Compound; Case; Functional; Remark; Result
WSSe/WSe2 heterobilayer with AbA BaB stacking (WSSe on top, S-W-Se from bottom to top); sites lettered from the bottom, anions in capitals, strained to a common lattice; HSE06-D3(BJ) on r2SCAN+rVV10 geometries; not checked against measurements; potential step ΔV (upper minus lower vacuum) 696.6 mV
a bilayer of WSSe (Se-W-S from the bottom) on MoSe2 in AbA BcB stacking; sites lettered from the bottom, anions in capitals, strained to a common lattice; rev-vdW-DF2; not checked against measurements; "potential step ΔV (upper minus lower vacuum) -722.9 mV; interlayer shear frequency ωS in the rigid-layer model 16.3 cm-1; interlayer breathing mode frequency in the rigid-layer approximation 28.1 cm-1"
a parallel bilayer of SnSe2 on ZrSe2 in AbC BcA stacking; sites lettered from the bottom, anions in capitals, strained to a common lattice; HSE06-D3(BJ) on r2SCAN+rVV10 geometries; not checked against measurements; potential step ΔV (upper minus lower vacuum) -61.9 mV
R-stacked bilayer of trigonal prismatic WSe2 with the top-layer anions directly above the bottom-layer metal atoms; at -4% biaxial strain, sites lettered from the bottom, anions in capitals; rev-vdW-DF2; not checked against measurements; "potential step ΔV (upper minus lower vacuum) -37.0 mV; interlayer shear frequency ωS in the rigid-layer model 14.0 cm-1; interlayer breathing mode frequency in the rigid-layer approximation 24.9 cm-1; valence band splitting at the K point (top two bands) 43 meV; ⟨φ⟩_top − ⟨φ⟩_bottom (layer averages of the electrostatic potential at the atoms) -34.1 mV"
AbA-BcB-CbC-stacked WSe2/MoSe2/WSe2 heterotrilayer (bottom layer first); sites lettered from the bottom, anions in capitals, strained to a common lattice; HSE06-D3(BJ) on r2SCAN+rVV10 geometries; not checked against measurements; "potential step ΔV (upper minus lower vacuum) -46.3 mV; vertical 2D polarization (up is positive) -0.410 pC/m"
4-layer stack of H-MoTe2 in AbA BcB CaC AbA stacking; sites lettered from the bottom, anions in capitals; HSE06-D3(BJ) on r2SCAN+rVV10 geometries; not checked against measurements; "potential step ΔV (upper minus lower vacuum) -157.5 mV; vertical 2D polarization (up is positive) -1.395 pC/m"
AbC AcB-stacked antiparallel bilayer HfSe2; at -4% biaxial strain, sites lettered from the bottom, anions in capitals; HSE06-D3(BJ) on r2SCAN+rVV10 geometries; not checked against measurements; potential step ΔV (upper minus lower vacuum) 73.8 mV
a parallel bilayer of CdI2-type ZnCl2 on H-MoTe2 in AbA CaB stacking; sites lettered from the bottom, anions in capitals, strained to a common lattice; optB86b-vdW; not checked against measurements; "potential step ΔV (upper minus lower vacuum) 147.9 mV; interlayer shear frequency ωS in the rigid-layer model 12.4 cm-1; interlayer breathing mode frequency in the rigid-layer approximation 29.4 cm-1"